Relaxed structures from a DFT study of O on Si's site at the triple Shockley stacking fault (5,3) on (0001) in SiC (P63mc); 4H polytype

They can include metastable forms, forms that only their symmetry keeps from distorting, and reference structures, such as a clean host or a free molecule. Many lattices were held, and may come from another functional. Learned potentials proposed many of the starting structures, and made any amorphous part.

A periodic cell with the fault and a point defect at one site (144 C, 1 O and 143 Si atoms), relaxed in r2SCAN:
288
Lattice="9.2277 -5.3276 0 0 10.6552 0 -1.538 -0.8879 30.1988" pbc="T T T"
Si 4.608 -2.659 0.009
Si 7.674 -2.662 0.015
Si 3.06 0.013 0.017
Si 6.152 0.01 0.01
Si 1.539 2.64 0.018
Si 4.619 2.667 0.011
Si 7.71 2.664 0.023
Si 0.001 5.322 0.01
Si 3.083 5.322 0.01
Si 6.156 5.347 0.023
Si 1.533 7.978 0.015
C 4.611 -2.664 1.902
C 7.68 -2.658 1.901
C 3.075 0.001 1.902
C 6.149 0.002 1.902
C 1.537 2.663 1.902
C 4.611 2.663 1.903
C 7.688 2.659 1.907
C -0.002 5.327 1.902
C 3.075 5.324 1.902
C 6.146 5.33 1.907
C 1.539 7.981 1.901
C -0.019 -0.011 2.043
Si 6.149 -3.55 2.531
Si 1.54 -0.897 2.502
Si 4.611 -0.888 2.525
Si 7.686 -0.885 2.527
Si -0.008 1.783 2.504
Si 3.072 1.774 2.53
Si 6.147 1.774 2.529
Si 1.535 4.438 2.525
Si 4.609 4.437 2.529
Si 7.67 4.429 2.535
Si 0 7.101 2.531
Si 3.076 7.099 2.527
C 6.148 -3.552 4.415
C 1.535 -0.892 4.408
C 4.611 -0.889 4.412
C 7.686 -0.887 4.413
C -0.005 1.776 4.408
C 3.073 1.775 4.414
C 6.148 1.774 4.415
C 1.535 4.439 4.412
C 4.61 4.438 4.415
C 7.678 4.434 4.425
C -0.003 7.102 4.415
C 3.074 7.101 4.413
Si 7.687 -4.441 5.043
Si 3.074 -1.778 5.042
Si 6.149 -1.776 5.045
Si 1.533 0.885 5.038
Si 4.61 0.886 5.045
Si 7.686 0.887 5.046
Si -0.004 3.552 5.043
Si 3.071 3.55 5.045
Si 1.536 6.214 5.045
Si 4.611 6.214 5.046
Si -0.003 8.879 5.043
Si 6.143 3.547 5.052
C 7.687 -4.44 6.936
C 3.074 -1.777 6.936
C 6.149 -1.777 6.937
C 1.535 0.887 6.933
C 4.611 0.886 6.937
C 7.687 0.887 6.938
C 6.147 3.549 6.942
C -0.003 3.551 6.936
C 3.073 3.551 6.937
C 1.536 6.215 6.937
C 4.611 6.214 6.938
C -0.002 8.878 6.936
Si 6.15 -3.553 7.562
Si 1.535 -0.889 7.56
Si 4.611 -0.889 7.562
Si 7.687 -0.889 7.562
Si -0.002 1.775 7.561
Si 3.073 1.775 7.561
Si 6.149 1.774 7.564
Si 1.535 4.439 7.562
Si 4.61 4.439 7.564
Si 7.687 4.439 7.562
Si -0.002 7.103 7.562
Si 3.074 7.103 7.562
C 6.151 -3.552 9.449
C 1.537 -0.888 9.448
C 4.612 -0.889 9.449
C 7.688 -0.888 9.449
C -0.001 1.775 9.448
C 3.074 1.775 9.448
C 1.536 4.439 9.449
C 7.688 4.439 9.449
C -0.001 7.103 9.449
C 3.074 7.103 9.449
C 6.15 1.775 9.45
C 4.612 4.439 9.45
Si 4.613 -2.664 10.076
Si 7.689 -2.664 10.075
Si -0.001 0 10.075
Si 3.075 0 10.075
Si 6.15 -0.001 10.076
Si 1.537 2.663 10.075
Si 4.612 2.663 10.076
Si 7.688 2.664 10.076
Si -0.001 5.327 10.076
Si 3.074 5.328 10.076
Si 6.151 5.327 10.076
Si 1.537 7.992 10.075
C 4.614 -2.664 11.963
C 7.69 -2.664 11.963
C 0 0 11.963
C 3.076 0 11.963
C 6.152 0 11.963
C 1.538 2.664 11.963
C 4.614 2.664 11.963
C 7.69 2.664 11.963
C 0 5.328 11.963
C 3.075 5.328 11.964
C 6.152 5.328 11.963
C 1.538 7.992 11.963
Si 7.69 -4.44 12.589
Si 3.076 -1.776 12.589
Si 6.152 -1.776 12.589
Si 1.538 0.888 12.589
Si 4.614 0.888 12.59
Si 7.69 0.888 12.59
Si 0 3.552 12.589
Si 3.076 3.552 12.59
Si 6.152 3.552 12.589
Si 1.538 6.216 12.59
Si 4.614 6.216 12.59
Si 0 8.88 12.589
C 7.691 -4.439 14.477
C 3.077 -1.775 14.477
C 6.153 -1.775 14.477
C 1.539 0.889 14.477
C 4.615 0.888 14.477
C 7.691 0.889 14.477
C 0.001 3.552 14.477
C 3.077 3.552 14.477
C 6.153 3.552 14.477
C 1.539 6.216 14.477
C 4.615 6.216 14.477
C 0.001 8.88 14.477
Si 6.153 -3.551 15.103
Si 1.539 -0.887 15.103
Si 4.615 -0.887 15.103
Si 7.691 -0.887 15.103
Si 0.001 1.777 15.103
Si 3.077 1.777 15.103
Si 6.153 1.777 15.103
Si 1.539 4.44 15.103
Si 4.615 4.44 15.103
Si 7.691 4.44 15.103
Si 0.001 7.104 15.103
Si 3.077 7.104 15.103
C 6.154 -3.551 16.99
C 1.54 -0.887 16.99
C 4.616 -0.887 16.99
C 7.692 -0.887 16.99
C 0.002 1.777 16.99
C 3.078 1.777 16.99
C 6.154 1.777 16.99
C 1.54 4.441 16.99
C 4.616 4.441 16.99
C 7.692 4.441 16.99
C 0.002 7.105 16.99
C 3.078 7.105 16.99
Si 4.616 -2.662 17.621
Si 7.692 -2.662 17.621
Si 0.002 0.001 17.621
Si 3.078 0.001 17.621
Si 6.154 0.001 17.621
Si 1.54 2.665 17.621
Si 4.616 2.665 17.621
Si 7.692 2.665 17.621
Si 0.002 5.329 17.621
Si 3.078 5.329 17.621
Si 6.154 5.329 17.621
Si 1.54 7.993 17.621
C 4.617 -2.662 19.514
C 7.693 -2.662 19.514
C 0.003 0.002 19.513
C 3.079 0.002 19.514
C 6.155 0.002 19.514
C 1.542 2.665 19.514
C 4.617 2.666 19.514
C 7.693 2.665 19.513
C 0.003 5.329 19.514
C 3.079 5.329 19.514
C 6.155 5.33 19.513
C 1.541 7.993 19.514
Si 6.155 -3.55 20.138
Si 1.542 -0.886 20.138
Si 4.617 -0.886 20.138
Si 7.693 -0.886 20.139
Si 0.004 1.778 20.138
Si 3.08 1.778 20.139
Si 6.155 1.778 20.138
Si 1.542 4.441 20.138
Si 4.617 4.442 20.138
Si 7.693 4.442 20.138
Si 0.003 7.105 20.138
Si 3.079 7.106 20.138
C 6.156 -3.549 22.025
C 1.543 -0.885 22.025
C 4.618 -0.884 22.025
C 7.694 -0.886 22.025
C 0.005 1.778 22.025
C 3.081 1.779 22.026
C 6.156 1.778 22.025
C 1.543 4.441 22.025
C 4.618 4.442 22.025
C 7.694 4.442 22.024
C 0.005 7.105 22.025
C 3.08 7.106 22.025
Si 7.694 -4.437 22.651
Si 3.081 -1.773 22.651
Si 6.156 -1.773 22.652
Si 1.543 0.891 22.652
Si 4.619 0.891 22.653
Si 7.695 0.89 22.652
Si 0.005 3.554 22.652
Si 3.081 3.554 22.653
Si 6.156 3.554 22.651
Si 1.543 6.217 22.651
Si 4.618 6.218 22.652
Si 0.005 8.882 22.65
C 7.695 -4.436 24.537
C 3.082 -1.772 24.538
C 6.156 -1.772 24.538
C 1.544 0.891 24.539
C 4.62 0.892 24.542
C 7.695 0.89 24.539
C 0.007 3.555 24.538
C 3.082 3.554 24.542
C 6.158 3.555 24.538
C 1.543 6.217 24.537
C 4.618 6.219 24.539
C 0.006 8.882 24.537
Si 4.619 -2.66 25.171
Si 7.695 -2.659 25.167
Si 0.006 0.003 25.168
Si 3.081 0.004 25.172
Si 6.157 0.003 25.172
Si 1.544 2.667 25.172
Si 4.622 2.668 25.174
Si 7.695 2.666 25.167
Si 0.005 5.33 25.171
Si 3.081 5.33 25.171
Si 6.156 5.331 25.167
Si 1.545 7.993 25.166
C 4.618 -2.661 27.064
C 7.694 -2.657 27.056
C 0.005 0.002 27.059
C 3.082 0.005 27.065
C 6.156 0.003 27.064
C 1.544 2.666 27.066
C 4.626 2.671 27.074
C 7.695 2.665 27.06
C 0.004 5.329 27.065
C 3.08 5.329 27.064
C 6.155 5.332 27.059
C 1.547 7.992 27.055
Si 7.693 -4.444 27.676
Si 3.078 -1.772 27.689
Si 6.156 -1.774 27.689
Si 1.541 0.89 27.69
Si 4.621 0.893 27.691
Si 7.694 0.889 27.689
Si 0.004 3.551 27.69
Si 3.083 3.556 27.691
Si 6.171 3.563 27.68
Si 1.541 6.218 27.689
Si 4.616 6.219 27.689
Si 0 8.884 27.677
C 7.669 -4.318 29.524
C 0.109 8.799 29.522
C 3.075 -1.768 29.576
C 6.148 -1.768 29.576
C 1.543 0.891 29.576
C 4.624 0.905 29.577
C 7.692 0.883 29.576
C 0.003 3.545 29.576
C 3.093 3.553 29.577
C 6.193 3.581 29.592
C 1.542 6.206 29.575
C 4.608 6.221 29.576
O 7.424 4.298 30.093

A periodic cell with the fault and a point defect at one site (144 C, 1 O and 143 Si atoms), relaxed in r2SCAN:
288
Lattice="9.2277 -5.3276 0 0 10.6552 0 -1.538 -0.8879 30.1988" pbc="T T T"
Si 7.685 -2.667 0.007
Si 3.071 -0.003 0.007
Si 6.147 -0.004 0.007
Si 9.223 -0.004 0.007
Si 1.533 2.66 0.007
Si 4.609 2.66 0.007
Si 7.685 2.66 0.006
Si 3.071 5.324 0.007
Si 6.147 5.324 0.007
Si 9.223 5.324 0.007
Si 1.533 7.988 0.007
Si 4.609 7.988 0.007
C 4.614 -2.665 1.9
C 7.69 -2.665 1.9
C 0 -0.001 1.9
C 3.076 -0.001 1.9
C 6.152 -0.001 1.9
C 1.538 2.663 1.9
C 4.614 2.663 1.9
C 7.69 2.663 1.899
C 0 5.327 1.9
C 3.076 5.327 1.9
C 6.152 5.327 1.899
C 1.538 7.991 1.9
Si 6.152 -3.552 2.526
Si 1.539 -0.888 2.526
Si 4.614 -0.888 2.526
Si 7.69 -0.888 2.526
Si 0.001 1.775 2.526
Si 3.076 1.775 2.526
Si 6.152 1.775 2.526
Si 1.539 4.439 2.526
Si 4.614 4.439 2.526
Si 7.69 4.439 2.525
Si 0 7.103 2.526
Si 3.076 7.103 2.526
C 6.157 -3.55 4.412
C 1.543 -0.885 4.413
C 4.619 -0.886 4.413
C 7.695 -0.886 4.412
C 0.005 1.778 4.413
C 3.081 1.778 4.413
C 6.157 1.778 4.413
C 1.543 4.442 4.413
C 4.619 4.442 4.413
C 7.694 4.442 4.412
C 0.005 7.106 4.412
C 3.081 7.106 4.412
Si 7.696 -4.437 5.045
Si 3.082 -1.773 5.045
Si 6.158 -1.773 5.045
Si 1.544 0.891 5.046
Si 4.62 0.891 5.045
Si 7.695 0.891 5.045
Si 0.006 3.555 5.045
Si 3.082 3.555 5.045
Si 6.158 3.554 5.046
Si 1.543 6.219 5.045
Si 4.62 6.218 5.045
Si 0.006 8.882 5.045
C 7.701 -4.435 6.938
C 3.086 -1.77 6.938
C 6.162 -1.771 6.938
C 1.55 0.894 6.939
C 4.625 0.893 6.938
C 7.7 0.893 6.938
C 0.01 3.557 6.938
C 3.087 3.558 6.938
C 6.162 3.557 6.939
C 1.548 6.221 6.938
C 4.624 6.221 6.938
C 0.01 8.885 6.938
Si 6.163 -3.547 7.564
Si 1.549 -0.882 7.564
Si 4.625 -0.882 7.563
Si 7.701 -0.883 7.564
Si 0.011 1.782 7.564
Si 3.089 1.783 7.566
Si 6.163 1.782 7.566
Si 1.549 4.446 7.563
Si 4.625 4.445 7.566
Si 7.701 4.445 7.565
Si 0.01 7.11 7.564
Si 3.086 7.109 7.564
C 4.63 -0.88 9.45
C 1.553 4.449 9.45
C 6.168 -3.545 9.451
C 1.554 -0.879 9.451
C 7.705 -0.881 9.451
C 0.016 1.784 9.451
C 3.095 1.786 9.454
C 6.168 1.784 9.454
C 4.63 4.448 9.454
C 7.705 4.448 9.453
C 0.014 7.113 9.451
C 3.09 7.112 9.451
Si 4.63 -2.657 10.076
Si 7.706 -2.657 10.079
Si 0.016 0.009 10.08
Si 3.094 0.009 10.078
Si 6.168 0.008 10.079
Si 1.555 2.673 10.078
Si 4.634 2.675 10.087
Si 7.705 2.674 10.083
Si 0.015 5.338 10.076
Si 3.091 5.337 10.079
Si 6.169 5.335 10.083
Si 1.552 8.001 10.079
C 4.635 -2.657 11.961
C 7.71 -2.657 11.967
C 0.02 0.011 11.968
C 3.098 0.012 11.963
C 6.171 0.009 11.967
C 1.56 2.676 11.963
C 4.642 2.679 11.981
C 7.71 2.676 11.973
C 0.018 5.341 11.961
C 3.094 5.339 11.967
C 6.173 5.338 11.973
C 1.555 8.004 11.967
Si 7.711 -4.432 12.601
Si 3.099 -1.766 12.584
Si 6.172 -1.768 12.593
Si 1.56 0.9 12.589
Si 4.636 0.899 12.597
Si 7.708 0.899 12.594
Si 0.021 3.566 12.584
Si 3.097 3.564 12.597
Si 6.184 3.57 12.617
Si 1.555 6.228 12.593
Si 4.633 6.225 12.594
Si 0.018 8.893 12.601
C 7.715 -4.427 14.493
C 3.107 -1.768 14.464
C 6.173 -1.769 14.48
C 1.561 0.901 14.472
C 4.639 0.902 14.483
C 7.708 0.9 14.48
C 0.023 3.574 14.464
C 3.101 3.565 14.483
C 6.2 3.579 14.529
C 1.555 6.229 14.48
C 4.634 6.224 14.481
C 0.024 8.894 14.493
Si 6.169 -3.544 15.111
Si 1.562 -0.872 15.098
Si 4.635 -0.878 15.105
Si 7.709 -0.878 15.104
Si 0.027 1.788 15.098
Si 3.097 1.787 15.105
Si 6.177 1.79 15.117
Si 1.558 4.452 15.105
Si 4.639 4.453 15.117
Si 0.016 7.113 15.111
Si 3.095 7.114 15.104
Si 7.759 4.479 15.17
C 1.719 -0.984 16.922
C 0.008 1.979 16.922
C 6.155 -3.548 16.998
C 4.637 -0.879 16.991
C 7.692 -0.869 16.989
C 3.095 1.786 16.99
C 6.166 1.789 17.002
C 4.633 4.443 17.002
C 1.558 4.454 16.991
C 0.006 7.103 16.998
C 3.094 7.094 16.989
C 7.72 4.456 17.131
Si 4.615 -2.656 17.621
Si 7.684 -2.655 17.617
Si 3.084 0.016 17.618
Si 6.16 0.01 17.625
Si 1.556 2.661 17.618
Si 4.624 2.669 17.628
Si 0.008 5.324 17.621
Si 3.089 5.328 17.625
Si 1.544 7.98 17.617
Si 7.705 2.645 17.662
Si 6.143 5.349 17.662
O -0.271 -0.157 17.838
C -0.108 -0.063 19.445
C 4.595 -2.671 19.515
C 7.662 -2.665 19.504
C 3.053 -0.007 19.506
C 6.132 -0.011 19.517
C 1.522 2.646 19.506
C 7.669 2.631 19.54
C 4.6 2.655 19.521
C -0.014 5.314 19.515
C 3.058 5.314 19.517
C 6.114 5.324 19.54
C 1.523 7.966 19.504
Si 6.13 -3.554 20.146
Si 1.504 -0.911 20.073
Si 4.591 -0.897 20.135
Si 7.672 -0.896 20.136
Si -0.036 1.757 20.073
Si 3.057 1.764 20.137
Si 1.52 4.423 20.135
Si -0.012 7.084 20.146
Si 3.06 7.09 20.136
Si 6.128 1.755 20.15
Si 4.585 4.428 20.15
Si 7.624 4.4 20.157
C 6.131 -3.559 22.029
C 1.5 -0.895 21.984
C 4.591 -0.898 22.022
C 7.67 -0.901 22.022
C -0.024 1.745 21.984
C 3.057 1.764 22.023
C 6.131 1.761 22.034
C 1.519 4.423 22.022
C 4.591 4.427 22.034
C 7.663 4.423 22.032
C -0.016 7.088 22.029
C 3.056 7.091 22.022
Si 7.669 -4.452 22.644
Si 3.048 -1.784 22.634
Si 1.514 0.873 22.631
Si -0.02 3.53 22.634
Si -0.021 8.866 22.644
Si 6.13 -1.784 22.652
Si 4.592 0.875 22.654
Si 7.672 0.874 22.654
Si 3.055 3.537 22.654
Si 6.126 3.536 22.661
Si 1.521 6.2 22.652
Si 4.594 6.206 22.654
C 7.674 -4.45 24.532
C 3.054 -1.783 24.526
C 6.134 -1.784 24.537
C 1.519 0.876 24.524
C 4.596 0.878 24.54
C 7.675 0.876 24.539
C -0.017 3.535 24.526
C 3.059 3.54 24.54
C 6.135 3.541 24.543
C 1.523 6.203 24.537
C 4.597 6.207 24.539
C -0.015 8.869 24.532
Si 4.595 -2.671 25.165
Si 7.674 -2.674 25.166
Si -0.015 -0.01 25.165
Si 3.057 -0.009 25.164
Si 6.136 -0.009 25.171
Si 1.521 2.651 25.164
Si 4.597 2.653 25.172
Si 7.676 2.654 25.169
Si -0.014 5.313 25.165
Si 3.061 5.317 25.171
Si 6.137 5.319 25.169
Si 1.522 7.981 25.166
C 4.601 -2.669 27.059
C 7.679 -2.671 27.059
C -0.011 -0.007 27.059
C 3.063 -0.007 27.059
C 6.141 -0.007 27.062
C 1.526 2.655 27.059
C 4.603 2.656 27.064
C 7.68 2.657 27.061
C -0.011 5.318 27.059
C 3.065 5.32 27.062
C 6.141 5.321 27.061
C 1.527 7.984 27.059
Si 7.68 -4.446 27.686
Si 3.065 -1.782 27.686
Si 6.141 -1.782 27.685
Si 1.527 0.881 27.686
Si 4.603 0.881 27.687
Si 7.68 0.881 27.686
Si -0.01 3.544 27.686
Si 3.065 3.544 27.687
Si 6.142 3.545 27.687
Si 1.528 6.208 27.685
Si 4.604 6.21 27.686
Si -0.01 8.873 27.686
C 7.684 -4.444 29.573
C 3.07 -1.78 29.573
C 6.146 -1.78 29.572
C 1.532 0.884 29.572
C 4.608 0.883 29.573
C 7.684 0.884 29.573
C -0.006 3.547 29.572
C 3.07 3.547 29.573
C 6.146 3.548 29.573
C 1.532 6.212 29.572
C 4.608 6.212 29.573
C -0.005 8.876 29.573

A periodic cell with the fault and a point defect at one site (144 C, 1 O and 143 Si atoms), relaxed in r2SCAN:
288
Lattice="9.2277 -5.3276 0 0 10.6552 0 -1.538 -0.8879 30.1988" pbc="T T T"
Si 4.614 -2.662 0.011
Si 7.69 -2.662 0.01
Si 0 0.001 0.01
Si 3.076 0.001 0.011
Si 6.152 0.001 0.01
Si 1.538 2.665 0.01
Si 4.614 2.665 0.01
Si 7.69 2.665 0.01
Si 0 5.329 0.011
Si 3.076 5.329 0.01
Si 6.152 5.329 0.01
Si 1.538 7.993 0.01
C 4.614 -2.663 1.903
C 7.69 -2.662 1.903
C 0 0.001 1.903
C 3.076 0.001 1.903
C 6.152 0.001 1.903
C 1.538 2.665 1.903
C 4.614 2.665 1.903
C 7.69 2.665 1.903
C 0 5.329 1.903
C 3.076 5.329 1.903
C 6.152 5.329 1.903
C 1.538 7.993 1.903
Si 6.152 -3.551 2.526
Si 1.538 -0.887 2.526
Si 4.614 -0.887 2.526
Si 7.69 -0.887 2.527
Si 0 1.777 2.527
Si 3.076 1.777 2.527
Si 6.152 1.777 2.527
Si 1.538 4.441 2.527
Si 4.614 4.441 2.527
Si 7.69 4.441 2.527
Si 0 7.105 2.526
Si 3.076 7.105 2.526
C 6.153 -3.551 4.413
C 1.538 -0.887 4.412
C 4.615 -0.887 4.412
C 7.691 -0.887 4.413
C 0 1.777 4.413
C 3.076 1.777 4.413
C 6.153 1.777 4.413
C 1.538 4.441 4.413
C 4.615 4.441 4.413
C 7.69 4.441 4.413
C 0 7.104 4.413
C 3.076 7.104 4.413
Si 7.69 -4.439 5.044
Si 3.077 -1.775 5.042
Si 6.153 -1.775 5.043
Si 1.538 0.889 5.043
Si 4.615 0.889 5.043
Si 7.69 0.889 5.044
Si 0.001 3.553 5.044
Si 3.077 3.553 5.044
Si 6.152 3.553 5.044
Si 1.538 6.217 5.044
Si 4.615 6.217 5.044
Si 0 8.88 5.043
C 7.691 -4.44 6.937
C 3.076 -1.775 6.933
C 6.154 -1.776 6.935
C 1.538 0.889 6.935
C 4.615 0.889 6.935
C 7.69 0.888 6.937
C 0.001 3.553 6.937
C 3.076 3.554 6.936
C 6.153 3.553 6.937
C 1.538 6.217 6.937
C 4.615 6.217 6.936
C -0.001 8.879 6.935
Si 6.153 -3.552 7.562
Si 1.537 -0.889 7.555
Si 4.616 -0.889 7.555
Si 7.69 -0.888 7.562
Si 0.001 1.776 7.561
Si 3.077 1.777 7.557
Si 6.152 1.777 7.561
Si 1.538 4.441 7.561
Si 4.615 4.441 7.561
Si 7.69 4.44 7.562
Si 0 7.103 7.562
Si 3.077 7.106 7.558
C 6.154 -3.552 9.449
C 1.536 -0.891 9.439
C 4.617 -0.89 9.439
C 0.001 1.777 9.448
C 3.076 1.775 9.443
C 6.152 1.777 9.448
C 1.538 4.442 9.449
C 4.615 4.442 9.449
C -0.001 7.103 9.449
C 3.076 7.107 9.444
C 7.69 -0.888 9.45
C 7.691 4.44 9.45
Si 4.616 -2.664 10.073
Si 7.691 -2.664 10.078
Si 0.002 0 10.072
Si 3.076 -0.006 10.053
Si 6.15 0 10.072
Si 1.54 2.665 10.071
Si 4.613 2.665 10.071
Si 7.69 2.664 10.078
Si -0.001 5.328 10.079
Si 3.076 5.333 10.07
Si 6.154 5.328 10.079
Si 1.537 7.991 10.073
C 3.076 -0.017 11.929
C 4.617 -2.666 11.961
C 7.692 -2.663 11.967
C 0.008 0 11.964
C 6.145 0 11.964
C 1.542 2.662 11.959
C 4.611 2.662 11.959
C 7.688 2.664 11.967
C -0.005 5.327 11.97
C 3.076 5.338 11.953
C 6.158 5.327 11.97
C 1.535 7.989 11.961
Si 7.702 -4.439 12.594
Si 3.076 -1.787 12.583
Si 6.151 -1.776 12.591
Si 1.563 0.882 12.555
Si 4.59 0.882 12.555
Si 7.678 0.889 12.594
Si 0.004 3.55 12.594
Si 3.076 3.554 12.583
Si 6.148 3.55 12.594
Si 1.535 6.214 12.594
Si 4.618 6.214 12.594
Si 0.001 8.879 12.591
C 1.662 0.841 14.441
C 4.491 0.841 14.44
C 3.076 3.747 14.414
C 7.745 -4.438 14.482
C 3.076 -1.81 14.474
C 6.151 -1.77 14.478
C 7.635 0.89 14.482
C 0.007 3.553 14.483
C 6.145 3.553 14.483
C 1.517 6.224 14.482
C 4.635 6.224 14.483
C 0.001 8.885 14.479
O 3.076 1.472 14.872
Si 6.18 -3.547 15.111
Si 1.563 -0.921 15.114
Si 4.59 -0.921 15.114
Si 7.684 -0.888 15.111
Si 0.085 1.787 15.118
Si 6.067 1.787 15.118
Si 1.531 4.442 15.123
Si 4.622 4.442 15.122
Si 7.696 4.44 15.111
Si -0.028 7.108 15.111
Si 3.076 7.084 15.109
C 6.16 -3.55 16.994
C 1.543 -0.893 16.994
C 4.609 -0.894 16.993
C 7.688 -0.886 16.995
C 0.016 1.776 16.996
C 6.136 1.776 16.996
C 1.533 4.447 17.003
C 4.619 4.447 17.003
C 7.692 4.442 16.995
C -0.008 7.105 16.994
C 3.076 7.098 16.995
C 3.076 1.781 17.213
Si 4.615 -2.668 17.627
Si 7.697 -2.663 17.624
Si 0.007 -0.001 17.627
Si 3.076 -0.004 17.633
Si 6.145 -0.001 17.627
Si 1.539 2.674 17.636
Si 4.613 2.674 17.636
Si 7.683 2.665 17.624
Si -0.004 5.331 17.631
Si 3.076 5.326 17.632
Si 6.156 5.331 17.631
Si 1.537 7.987 17.627
C 4.615 -2.666 19.519
C 7.691 -2.663 19.517
C 0.003 0.001 19.52
C 3.076 -0.013 19.535
C 6.149 0.001 19.52
C 1.528 2.674 19.539
C 4.624 2.674 19.539
C 7.689 2.665 19.517
C -0.003 5.331 19.522
C 3.076 5.328 19.525
C 6.155 5.331 19.522
C 1.537 7.989 19.519
Si 6.154 -3.55 20.145
Si 1.538 -0.891 20.15
Si 4.614 -0.891 20.15
Si 7.689 -0.887 20.145
Si -0.001 1.778 20.149
Si 3.076 1.777 20.137
Si 6.153 1.778 20.149
Si 7.691 4.441 20.144
Si -0.002 7.105 20.145
Si 3.076 7.104 20.146
Si 1.535 4.444 20.152
Si 4.617 4.444 20.152
C 6.153 -3.55 22.032
C 1.536 -0.888 22.036
C 4.616 -0.888 22.036
C 7.69 -0.887 22.032
C -0.001 1.776 22.035
C 3.076 1.777 22.031
C 6.154 1.776 22.035
C 1.538 4.444 22.037
C 4.614 4.444 22.037
C 7.69 4.44 22.032
C 0 7.105 22.032
C 3.076 7.106 22.033
Si 7.689 -4.439 22.66
Si 3.076 -1.774 22.66
Si 6.153 -1.775 22.66
Si 1.539 0.889 22.658
Si 4.613 0.889 22.658
Si 7.691 0.888 22.66
Si 0 3.553 22.659
Si 3.076 3.552 22.659
Si 6.152 3.553 22.659
Si 1.538 6.218 22.66
Si 4.614 6.219 22.66
Si -0.001 8.88 22.66
C 7.689 -4.439 24.546
C 3.076 -1.775 24.546
C 6.152 -1.775 24.547
C 1.538 0.889 24.546
C 4.614 0.889 24.546
C 7.69 0.889 24.546
C 0 3.553 24.546
C 3.076 3.553 24.546
C 6.152 3.553 24.546
C 1.538 6.218 24.547
C 4.614 6.218 24.547
C -0.001 8.88 24.547
Si 4.614 -2.662 25.177
Si 7.69 -2.663 25.177
Si 0 0.001 25.176
Si 3.076 0.002 25.176
Si 6.152 0.001 25.176
Si 1.538 2.665 25.176
Si 4.614 2.665 25.176
Si 7.69 2.665 25.177
Si 0 5.329 25.177
Si 3.076 5.329 25.176
Si 6.152 5.329 25.177
Si 1.538 7.993 25.177
C 4.614 -2.662 27.069
C 7.69 -2.663 27.069
C 0 0.001 27.069
C 3.076 0.001 27.069
C 6.152 0.001 27.069
C 1.538 2.665 27.069
C 4.614 2.665 27.069
C 7.69 2.665 27.069
C 0 5.329 27.069
C 3.076 5.329 27.069
C 6.152 5.329 27.069
C 1.538 7.993 27.069
Si 7.69 -4.439 27.692
Si 3.076 -1.774 27.693
Si 6.152 -1.775 27.692
Si 1.538 0.889 27.692
Si 4.614 0.889 27.692
Si 7.69 0.889 27.692
Si 0 3.553 27.692
Si 3.076 3.553 27.692
Si 6.152 3.553 27.692
Si 1.538 6.217 27.692
Si 4.614 6.217 27.692
Si 0 8.881 27.692
C 7.69 -4.438 29.578
C 3.076 -1.774 29.579
C 6.152 -1.774 29.578
C 1.538 0.889 29.578
C 4.614 0.889 29.578
C 7.69 0.889 29.578
C 0 3.553 29.578
C 3.076 3.553 29.578
C 6.152 3.553 29.579
C 1.538 6.217 29.579
C 4.614 6.217 29.579
C 0 8.881 29.579
